Relaxed structures from a DFT study of interstitial C near the interface of amorphous Al2O3 on amorphous InGa3Zn2O8

They can include metastable forms and reference structures, such as a clean host or a free molecule. Learned potentials proposed many of the starting structures, and made any amorphous part.

A periodic cell (Al104CGa60In20O316Zn40), relaxed in HSE06:
541
Lattice="11 11 0 -11 11 0 0 0 25.3497" pbc="T T T"
Ga -2.624 3.956 0.216
O 7.864 9.346 0.233
O -3.163 9.378 0.202
O 0.282 9.932 0.247
O 0.297 20.925 0.297
In 2.549 3.931 0.406
In 2.531 14.901 0.367
Zn -3.717 11.255 0.559
O -5.39 7.2 0.685
O 5.609 7.208 0.695
Zn 7.516 11.287 0.695
Zn -7.381 11.714 0.65
Zn 3.59 11.701 0.661
C -1.967 16.392 0.837
Ga -1.428 9.13 0.91
Ga 5.546 16.24 0.933
Ga 3.466 7.331 0.96
Ga -5.348 16.275 0.999
Ga 3.471 18.34 0.965
Ga -1.423 20.092 0.958
O -2.048 5.508 1.138
O 3.744 5.471 1.078
O 1.52 7.722 1.15
O 3.697 16.472 1.099
In -0.023 6.214 1.222
O -5.171 14.214 1.194
O 5.799 14.195 1.181
O 1.537 18.746 1.19
In 0.097 17.183 1.295
O -2.959 16.902 1.406
O -2.013 2.879 1.592
Zn -0.065 2.906 1.64
Zn -0.047 13.941 1.63
O -1.983 14.037 1.642
O 0.355 1.018 1.741
O -7.685 10.16 1.736
O 3.268 10.153 1.738
O 0.318 12.043 1.689
O -8.003 13.326 1.664
O 2.987 13.322 1.66
Zn 1.431 9.698 1.858
Zn -9.531 9.758 1.883
O -2.026 10.547 2.137
O 8.963 10.566 2.157
O -4.742 11.38 2.202
O 6.253 11.378 2.183
O 0.751 4.504 2.334
O -1.127 7.822 2.305
O 0.902 15.452 2.349
O -1.142 18.851 2.414
Ga -4.96 13.128 2.621
Ga 6.035 13.123 2.608
O -7.049 7.839 2.736
O 3.893 7.851 2.745
O -5.007 5.526 2.77
Zn -2.686 6.426 2.762
O -5.12 16.545 2.873
O -3.744 8.014 3.087
Ga -0.715 11.42 3.085
Ga 10.283 11.417 3.125
O 7.154 8.116 3.228
Zn -2.604 17.706 3.249
Zn -2.316 3.679 3.277
Ga -5.374 7.303 3.312
Ga 5.554 7.314 3.346
Zn -2.391 14.743 3.33
Ga -7.123 9.905 3.446
In -3.696 10.025 3.445
Ga -8.177 13.039 3.445
Ga 2.816 13.054 3.442
Ga 3.805 9.92 3.459
In 7.228 10.111 3.529
O 0.362 9.866 3.561
O 0.413 20.9 3.599
O 0.924 6.751 3.886
Ga -0.305 8.114 3.943
O 7.282 13.444 3.93
O -6.351 13.562 3.868
O 4.649 13.561 3.857
Zn -6.301 15.582 3.947
Zn 4.787 15.595 3.903
O 0.972 17.745 3.868
O -3.725 13.459 3.95
Ga -0.2 19.153 3.986
Ga 1.236 4.842 4.081
O -8.101 11.384 4.137
O 2.815 11.395 4.125
Ga 1.312 15.827 4.1
O -1.002 1.858 4.288
O -2.317 5.247 4.304
Zn 2.771 7.175 4.301
O -0.992 12.826 4.288
Zn 2.833 18.155 4.274
O -5.561 9.766 4.383
O 5.348 9.853 4.435
O -2.317 16.256 4.43
O 1.758 2.977 4.565
O 1.783 13.969 4.615
O 3.057 5.244 4.715
O 3.129 16.237 4.687
O -8.032 8.937 4.998
O 2.895 8.961 5.021
O -2.415 10.678 4.971
O 8.613 10.7 4.983
O -5.855 7.224 5.137
Zn -9.36 10.384 5.136
Zn 1.539 10.389 5.106
O 5.049 7.277 5.167
Ga -2.692 12.521 5.214
Ga 8.302 12.543 5.226
O -0.975 8.042 5.623
Ga -5.537 13.468 5.58
Ga 5.459 13.467 5.568
O 5.901 15.267 5.619
O -0.971 19.036 5.622
O -5.121 15.271 5.663
O 0.505 4.708 5.824
O 0.528 15.713 5.823
Zn -0.311 2.922 5.877
Zn -0.288 13.912 5.853
Ga -6.376 8.856 5.952
Ga 4.535 8.901 5.981
O -4.36 12.19 6.142
O 6.629 12.175 6.118
In -3.202 4.992 6.21
In -3.237 15.947 6.342
Zn 4.775 5.902 6.418
Zn 4.791 16.87 6.41
O -2.254 2.87 6.513
In 2.426 3.881 6.522
O -2.233 13.853 6.504
Zn -0.265 6.357 6.578
In 2.431 14.862 6.554
Zn -0.267 17.342 6.589
In -1.899 9.578 6.705
In 9.112 9.586 6.72
O 0.55 10.32 6.707
O -6.977 13.451 6.748
O 0.598 21.303 6.704
O 4.045 13.452 6.76
O -6.466 10.444 6.978
O 4.512 10.467 7.03
O -3.92 9.179 7.234
O 7.095 9.203 7.264
Ga -4.7 10.824 7.376
Ga 6.29 10.834 7.372
O 0.952 2.49 7.458
O -1.823 5.742 7.469
O 1.309 7.085 7.485
O 0.948 13.478 7.467
O -1.81 16.748 7.512
O 1.322 18.07 7.477
O -4.702 6.017 7.651
O 3.623 16.097 7.746
O -4.724 17.066 7.655
O 3.618 5.103 7.752
O -6.78 8.047 7.762
O 4.183 8.075 7.81
Ga 0.84 8.777 7.783
Zn -9.513 11.616 7.786
Zn 1.492 11.601 7.799
Ga 0.86 19.761 7.79
O -2.152 11.254 8.1
O 8.892 11.278 8.105
O -0.902 8.863 8.486
Ga -6.564 12.927 8.455
Ga 4.445 12.924 8.466
In -2.969 13.198 8.476
In 8.044 13.221 8.501
O -0.885 19.842 8.471
Zn 2.851 6.719 8.714
Ga -7.139 9.78 8.651
Ga 3.844 9.801 8.708
O -4.889 12.159 8.712
O 6.128 12.167 8.708
Zn 2.875 17.714 8.696
In -4.826 7.826 8.776
In 6.157 7.851 8.799
O -8.955 9.515 8.926
O 2.008 9.571 8.912
O -7.852 11.733 8.882
O 3.143 11.76 8.926
O -3.894 15.006 8.923
Ga -5.591 15.85 8.919
Ga 5.443 15.84 8.945
O -3.88 3.998 9.058
Ga 0.371 2.752 9.232
Zn -2.223 5.136 9.237
Ga 0.352 13.75 9.235
Zn -2.209 16.117 9.268
O -1.348 3.228 9.547
O -1.378 14.216 9.537
O -5.532 9.692 9.627
O 0.27 0.885 9.716
O 5.459 9.706 9.669
O 0.24 11.889 9.726
O -6.51 14.305 9.661
O 4.489 14.308 9.664
Ga -1.41 10.933 9.799
Ga 9.603 10.963 9.816
O 1.603 14.96 9.846
O 1.605 3.961 9.866
Ga -1.505 7.914 9.932
Ga -1.516 18.918 9.918
O -6.14 6.305 9.967
O 4.86 6.301 9.978
O -3.224 7.318 9.975
O -3.232 18.323 9.982
O -0.943 6.239 10.379
Zn -9.053 11.049 10.372
Zn 1.912 11.075 10.398
O -0.953 17.249 10.401
O 2.088 6.919 10.641
Zn -4.72 11.23 10.571
Zn 6.302 11.248 10.577
O -2.791 11.999 10.578
O 8.22 12.027 10.581
O 2.111 17.926 10.634
Ga 3.083 3.35 10.842
Ga 3.079 14.355 10.836
O -1.207 9.476 11.005
O -1.21 20.482 10.992
In 0.72 5.404 11.211
In 0.741 16.425 11.174
O 2.967 9.804 11.347
O -8.007 9.8 11.354
O -8.547 12.749 11.527
O 2.445 12.77 11.553
In -1.84 2.609 11.694
Zn -3.158 6.313 11.747
In -1.86 13.569 11.682
Ga 4.452 6.356 11.78
Zn -3.145 17.313 11.754
Ga 4.445 17.368 11.769
Ga 2.201 8.275 11.912
Ga 2.209 19.284 11.913
O -0.036 14.548 11.991
O 3.562 15.671 12.048
O -0.018 3.554 12.072
O -2.81 4.453 12.148
O 3.571 4.662 12.054
O -5.673 12.012 12.082
O 5.331 12.018 12.082
O -2.804 15.439 12.147
O -4.918 6.912 12.417
O 6.089 6.892 12.432
Zn 3.702 11.132 12.545
Zn -7.314 11.143 12.557
O -0.699 1.065 12.819
Ga 1.08 1.529 12.806
Ga -1.136 20.098 12.846
Ga -1.138 9.094 12.861
O -0.679 12.094 12.854
Ga 1.104 12.544 12.854
O 3.51 7.466 12.986
O -2.492 7.838 12.973
O 0.638 8.326 13.009
O 3.502 18.46 12.989
O -2.492 18.842 12.971
O 0.634 19.314 12.995
O 0.665 5.649 13.311
O 0.639 16.636 13.287
Ga -4.798 12.843 13.426
Ga 6.202 12.853 13.427
O -9.027 11.048 13.523
O 2.005 11.071 13.543
Ga -4.248 8.236 13.553
Ga 6.751 8.23 13.556
O -2.955 13.1 13.627
O 8.043 13.1 13.624
O -4.995 14.651 13.698
O 6.006 14.66 13.696
Al 0.07 15.05 13.707
Al -3.166 4.088 13.838
Al 0.148 4.062 13.837
O -4.416 10.03 13.796
O 6.568 10.021 13.796
Zn -6.867 15.126 13.783
Al -3.17 15.077 13.84
Zn 4.136 15.142 13.778
O 1.368 2.796 14.045
O 1.31 13.861 14.081
Al 0.726 7.064 14.295
Al 0.719 18.048 14.277
O -1.271 10.021 14.445
O 9.728 10.017 14.435
O -1.458 4.022 14.599
Ga -1.535 11.939 14.602
Ga 9.454 11.938 14.578
O -1.444 15.027 14.604
O -3.484 5.604 14.8
Al -7.239 7.496 14.836
Al 3.769 7.495 14.832
O -3.484 16.589 14.808
O 4.227 5.7 15.026
O 4.231 16.705 15.025
O -5.202 7.609 15.101
O 5.8 7.6 15.11
O -7.596 9.3 15.09
O 3.417 9.297 15.102
O -5.46 12.348 15.131
O 5.534 12.349 15.13
Al -8.966 10.463 15.158
Al 2.059 10.474 15.176
O 2.121 6.806 15.28
O -0.644 7.283 15.343
Al -4.494 10.834 15.332
Al 6.494 10.83 15.329
O 2.11 17.785 15.264
O -0.651 18.27 15.324
O 3.328 3.426 15.513
O 3.326 14.431 15.508
Al -5.099 5.788 15.633
Al -5.102 16.78 15.641
Al -2.206 6.492 15.738
Al -2.206 17.482 15.745
Al 1.501 2.51 15.819
O -0.434 1.906 15.874
O 0.857 4.293 15.896
Al 2.562 5.125 15.861
O -2.904 11.37 15.922
O 8.087 11.368 15.909
O -0.424 12.907 15.894
Al 1.489 13.521 15.854
Al 2.582 16.129 15.883
Al -1.015 19.982 15.93
Al -1.014 8.996 15.953
O 0.717 9.657 16.039
O -8.685 11.952 16.044
O 2.336 11.971 16.049
O 0.708 20.634 16.043
O -2.697 8.214 16.095
O 0.887 15.284 16.113
O -2.691 19.209 16.102
Al -6.171 13.692 16.172
Al 4.827 13.695 16.174
Al -1.142 3.561 16.381
Al -1.111 14.569 16.401
O -5.22 9.796 16.528
O 5.785 9.787 16.533
O -5.138 15.117 16.498
O 5.864 15.122 16.485
Al -4.367 8.208 16.744
Al -6.887 9.359 16.735
Al 6.641 8.203 16.752
Al 4.12 9.344 16.752
O -1.952 5.178 16.932
O -2.827 13.869 16.947
O -1.94 16.178 16.943
O -2.836 2.866 16.96
O -6.897 7.646 16.99
O 4.108 7.632 17.015
O -4.252 6.368 17.18
O -4.239 17.36 17.184
Al -3.616 4.415 17.363
Al -3.606 15.41 17.364
Al -2.944 12.213 17.486
Al 8.05 12.202 17.476
O 2.659 5.294 17.605
O -8.06 10.19 17.623
O 2.951 10.199 17.624
O -6.622 12.923 17.65
O 2.717 16.322 17.617
O 4.404 12.943 17.67
O 1.627 2.564 17.766
Al 1.205 9.624 17.772
O 1.639 13.537 17.805
Al 1.197 20.608 17.779
Al -8.25 12.015 17.905
Al 2.777 12.026 17.919
Al 2.933 6.966 18.141
O -0.724 9.122 18.097
O -0.712 20.105 18.126
O -0.587 3.474 18.192
O 1.483 7.957 18.223
O -0.601 14.466 18.227
Al 1.279 15.354 18.235
Al 2.963 17.987 18.156
Al 1.268 4.337 18.317
O -4.373 11.613 18.334
O 6.632 11.601 18.335
O 1.496 18.954 18.268
Al 0.015 1.805 18.523
O -4.062 8.525 18.469
O 6.935 8.518 18.479
O -1.533 11.829 18.477
O 9.459 11.815 18.47
O 0.211 5.736 18.575
O -10.019 11.211 18.574
O 0.985 11.205 18.592
Al 0.03 12.812 18.554
O 0.217 16.737 18.591
Al -1.441 5.064 18.946
Al -3.653 6.828 18.935
Al -0.158 7.439 18.945
Al -3.658 17.819 18.943
Al -1.425 16.059 18.958
Al -0.154 18.429 18.989
O -3.394 4.779 19.081
O -1.909 6.867 19.075
O -3.397 15.749 19.091
O -1.916 17.851 19.101
Al -5.799 12.524 19.189
Al 5.239 12.538 19.214
Al -1.436 10.266 19.334
Al 9.565 10.254 19.338
Al -4.537 10.037 19.392
Al 6.476 10.044 19.407
O -6.209 9.338 19.595
O 4.807 9.348 19.623
O -7.536 11.915 19.654
O 3.502 11.915 19.664
O 3.545 6.791 19.766
O 3.6 17.804 19.767
O 2.017 15.255 20.001
O 1.956 4.253 20.053
O -4.921 6.44 20.11
O 6.037 6.41 20.076
O -4.995 13.872 20.12
O 6.074 13.898 20.127
O 0.554 1.896 20.238
O -2.936 10.112 20.202
O 8.074 10.085 20.216
O 0.581 12.898 20.266
Al 1.089 11.146 20.473
Al -9.919 11.154 20.47
Al -4.801 15.663 20.492
Al 6.25 15.692 20.522
Al -5.992 7.838 20.613
Al 4.997 7.82 20.608
O -8.818 9.737 20.586
O 2.192 9.728 20.571
O -5.249 11.411 20.598
O 5.822 11.451 20.626
O -1.124 4.707 20.671
O 0.281 7.497 20.662
Al -7.131 10.446 20.663
Al 3.868 10.445 20.67
O -1.122 15.72 20.705
O 0.258 18.471 20.717
Al 3.02 5.49 20.807
O -0.462 10.331 20.767
Al 3.06 16.488 20.782
O -0.462 21.322 20.77
Al 1.374 3.042 21.224
Al 1.48 14.046 21.184
O 4.441 4.585 21.374
O 4.481 15.591 21.376
Al 0.132 5.837 21.523
Al 1.819 8.147 21.517
O -4.649 8.649 21.539
O 6.361 8.59 21.536
Al -4.388 12.734 21.457
Al 6.686 12.806 21.47
Al 1.823 19.148 21.532
Al 0.192 16.791 21.587
O -2.699 13.259 21.778
O 1.89 6.252 21.916
O 3.687 8.211 21.857
O -7.299 8.257 21.861
Al -3.287 9.613 21.869
Al 7.722 9.552 21.873
O 1.957 17.284 21.893
O -3.715 4.867 22.029
O 8.359 13.337 21.976
Al -2.132 15.021 21.961
O -3.73 15.837 21.98
Al -2.029 4.207 22.142
O -8.251 13.44 22.211
O 2.828 13.418 22.199
O -9.911 11.397 22.268
O 1.127 11.377 22.264
O 0.671 15.041 22.343
O 0.494 3.986 22.387
O 4.015 10.911 22.477
O -7.002 10.956 22.482
Al -0.274 10.181 22.579
Al -6.801 14.356 22.622
Al 4.248 14.372 22.638
Al -0.281 21.164 22.584
O -1.813 9.077 22.705
O -1.799 20.014 22.698
O -1.118 6.053 22.761
O -3.813 11.144 22.804
O 7.219 11.08 22.837
O -5.309 13.424 22.818
O 5.734 13.431 22.835
O 0.903 8.819 23.02
Al -8.445 11.831 23.025
Al 2.591 11.825 23.022
O -0.937 16.965 22.965
O 0.91 19.827 23.046
Al -4.336 5.777 23.422
O -5.893 6.436 23.392
O 5.108 6.426 23.366
Al -2.356 12.502 23.388
Al -4.348 16.744 23.39
Al -1.661 7.495 23.529
Al -6.71 7.941 23.461
Al 4.304 7.932 23.456
Al -5.524 10.831 23.481
Al 5.484 10.809 23.501
Al 8.532 12.339 23.459
Al -1.617 18.448 23.564
O -1.635 14.463 23.65
O -0.948 11.5 23.822
O -1.672 3.794 23.94
O 10.034 11.458 23.867
O -3.333 7.125 24.006
Al 0.074 15.096 23.967
O -3.311 18.066 24.007
Al 0.093 3.977 24.062
O 5.503 9.141 24.099
O -5.529 9.171 24.109
O -6.939 14.415 24.382
O 4.131 14.475 24.394
O -8.028 8.047 24.63
O 2.98 8.05 24.618
O -8.827 11.578 24.689
O 2.154 11.635 24.679
Al -5.252 13.665 24.734
O -4.379 15.5 24.704
O -4.294 4.607 24.818
Al 1.133 8.41 24.765
O -3.37 12.952 24.82
Al 5.78 13.579 24.755
Al 1.131 19.413 24.794
O -5.716 11.858 24.926
O 5.185 11.85 24.891
O 7.592 12.894 24.86
O 0.975 5.157 25.008
O -0.665 7.738 24.979
Al -4.352 8.191 25.018
Al 6.676 8.172 25.027
O 0.501 13.677 25.022
O 1.034 16.184 24.976
O -0.672 18.769 25.028
O 0.556 2.598 25.057
Al 0.452 0.763 25.216
Al 0.436 11.818 25.179
Ga -2.633 14.706 25.328
